Computed values

Q: What does r²SCAN give for a lead substitutional on magnesium (PbMg) in ordered Mg0.5Zn0.5Ag (Fm-3m, cubic) (1 out of 8)?
A: The lattice constant a is 6.474 Å, the mean distance from the doped site to its 8 nearest neighbours is 2.913 Å and the change in volume per atom is 2.493 %.

Q: What does GGA-PBEsol give for a neutral aluminum-on-germanium antisite defect (AlGe) in Al5 Ge1 (Cmmm, orthorhombic) (36-atom host supercell, Ge-rich regime)?
A: The formation energy is -0.4 eV.

Q: What does GGA-PBEsol give for a neutral rhodium-on-cobalt antisite defect (RhCo) in Co3 Rh1 (P6_3/mmc, hexagonal) (24-atom host supercell, Co-rich regime)?
A: The formation energy is 0.0 eV.

Task: estimate the r²SCAN result for Au1 O3 Ra2(001) surface (Immm, orthorhombic) (13.4 Å slab).
Answer: mean distance to the nearest neighbour 2.320 Å, distance between the film's outermost nuclei 10.88 Å and shortest distance between two atoms 2.056 Å

Q: What does r²SCAN give for the neutral nitrogen interstitial (N_i) in Ir3 Mn1 (I4/mmm, tetragonal) (supercell size: 32 atoms)?
A: The largest shift of a host atom is 0.129 Å.

Task: estimate the PET-OMAD-S (machine-learned potential) result for an indium substitutional on lead (InPb) (site 1 of 2) in Pb7 S8 Sn1 (I4/mmm, tetragonal) (1 out of 14).
Answer: substitution energy 0.3 eV

Q: What does AM05 give for Mo3 Si4 Zr2 (P2_1/c, monoclinic) (remark: doubtful: it includes the strain energy of another functional's geometry)?
A: The formation energy is -0.8 eV per atom.

Task: estimate the HSE result for a fluorine substitutional on carbon (FC) (site 1 of 3) in C3 Mo1 N1 Ti3 (R3m, rhombohedral) (1 out of 12).
Answer: substitution energy -2.3 eV